Simulation summary

| Formula | Symmetry | System | Functional | Remark | Result |
|---|---|---|---|---|---|
| beta-gallia | - | vanadium substituting for gallium, 4-coordinate Ga site, mean Ga–O bond length 1.84 Å, spin-only moments 0 μB (charge +2) and 1 μB (charge +1), charge +1 in a higher-lying local minimum | DD-r2SCAN | - | transition level above valence band (+2/+1) 2.35 eV; transition level below conduction band (+2/+1) 3.19 eV |
| bare (0001) surface of α-Al2O3 | - | C atom (bonded to O and S, and to O of the surface) of intact adsorbed COS, surface coverage 0.73 nm⁻² | r2SCAN ΔSCF on r2SCAN+rVV10 geometries | not checked against measurements | initial-state part of the C 1s shift (relative to C bonded to O and S in gaseous COS) 0.98 eV |
| adsorbed SiHCl3 on CoSi(100) (mixed Co/Si termination, PF3 precoverage 4.3 nm⁻²) | - | slab cell with a surface area of 1.17 nm² | rev-vdW-DF2 | an adsorbed state may be short-lived | shortest bond from adsorbate Cl to surface Co 2.44 Å; longest Cl-Si bond length within the adsorbate 2.10 Å; Si-H bond length within the adsorbate 1.47 Å |
| O3* dissociation to O2* + O* on CO/Ir(111) with 7.8 CO species/nm² | - | slab cell with a surface area of 1.03 nm² | harmonic transition-state theory on rev-vdW-DF2 | this method missed its lab check on clean surfaces' barriers; the layer rearranges into a higher form than its reference, and a lower one may exist; an adsorbed state may be short-lived; it may split as it lands; no saddle, as the path falls straight to the products | log10 of the forward rate constant in s⁻¹ (200 °C) 13.0; log10 of the forward rate constant in s⁻¹ (300 °C) 13.1; log10 of the forward rate constant in s⁻¹ (400 °C) 13.1 |
| a-In-Zn-O (cation ratio In:Zn = 2:1) | - | O atom (neighbours In at 2.09 Å (which has 6 O), In at 2.14 Å (5 O), In at 2.22 Å (5 O); 2.62 Å from the defect) at interstitial H (charge -1; as H on metal; nearest metals Zn at 1.7 Å, In at 2.0 Å, Zn at 2.5 Å, In at 3.1 Å and In at 3.3 Å) | r2SCAN meta-GGA | not checked against measurements; a learned potential made the glass; usually not the lowest form at this charge; includes a lasting rearrangement of the glass; without the cell's charged background, about 0.2 eV higher per unit of positive charge; with the core hole its sign may differ | initial-state O 1s binding-energy shift (relative to its element's mean in the defect-free film) -0.64 eV; initial-state O 1s binding-energy shift (relative to the same atom without the defect) -0.55 eV |
| the reactant complex of the gas-phase ligand exchange Pt(acac)2 + AlI3 → Pt(acac)I + Al(acac)I2 | - | singlet; acac: acetylacetonate | ωB97X-D3(BJ) | - | entropy at 298 K and 1 bar relative to the separated reactants -180.6 J/(mol K); total Hirshfeld charge on the first reactant's atoms 0.37 e |
| aluminum arsenide | F-43m | [211] tensile deformation with full transverse and shear relaxation | r2SCAN meta-GGA | - | shortest Al-As distance (among the unstrained crystal's neighbours, at the highest stress) 2.45 Å; longest Al-As distance (among the unstrained crystal's neighbours, at the highest stress) 2.86 Å |
| the gas-phase ligand exchange WH2(O)F2 + BH3 → WH3(O)F + BH2F | - | - | ωB97X-D3(BJ) | - | transition-state entropy at 298 K and 1 bar (relative to the separated reactants, singlet path, step 2 of 2) -160.5 J/(mol K); zero-point contribution to the transition-state enthalpy (relative to the separated reactants, singlet path, step 2 of 2) 16.8 kJ/mol |